Simulation summary

Within r²SCAN, cubic CNi3Pb (space group Pm-3m) is found to have a centroid of the occupied nickel d states of -2.21 eV.